compound	symmetry	system	method	remark	isotropic part of the ¹¹⁵In hyperfine interaction [MHz]	anisotropic ¹¹⁵In hyperfine interaction constant b (A∥ = a + 2b) [MHz]
bixbyite indium oxide	Ia3̄	cadmium at the indium position (Cd_In), charge 0, spin 1/2, on the In site with 6 O at a mean 2.19 Å, about C2 symmetry, nucleus: In with 6 O at 2.13 to 2.24 Å, 2.24 Å from the atom with the most spin, mean of 2 alike	r²SCAN on HSE06 geometries	the isotropic part lacks core polarization	-66.9	0.36
IGZO	P2/m	magnesium-tungsten pair (Mg_Zn–W_In), Ga and Zn ordered in rows, charge +1, spin 1, on the In site with 6 O at a mean 2.19 Å, about C1 symmetry, nucleus: In with 6 O at 2.14 to 2.23 Å, 3.34 Å from the atom with the most spin	DFT-HSE06	sensitive to the k-mesh; the isotropic part lacks core polarization	232	2.65
zinc-blende InP	F-43m	C on P's site next to a vacancy of P, charge +1, spin 1/2, about Cs symmetry, nucleus: In with 4 P at 2.55 to 2.59 Å, 4.11 Å from the atom with the most spin, mean of 2 alike	PBEsol on HSE06 geometries	this charge is never the stable one; the isotropic part lacks core polarization	56.5	3.30